DFT results

## 3 H added to a Ga vacancy near the interface of a-Al2O3 deposited on a-InGaZnO4, 2.2 Å into the amorphous InGaZnO4 from interface 1
hybrid DFT (HSE06) results
remark: one site in one model
net spin magnetic moment in charge state +1: 1 μB
largest Hirshfeld atomic magnetic moment, on O, in charge state +1: 0.67 μB

## AlN, Ca_Al-Si_Al complex, charge +1, spin 1/2, about C1 symmetry, nucleus: N with 3 Al at 1.90 to 1.94 Å and 1 Ca at 2.22 Å, with the most spin
hybrid DFT (HSE06) results
¹⁴N A-tensor eigenvalue of smallest magnitude: -12.0 MHz
principal component of A(¹⁴N) with the second-largest magnitude: -12.1 MHz
¹⁴N hyperfine A-tensor eigenvalue with the largest absolute value: 95.3 MHz
core-polarization correction to the ¹⁴N Fermi-contact hyperfine coupling: -35.6 MHz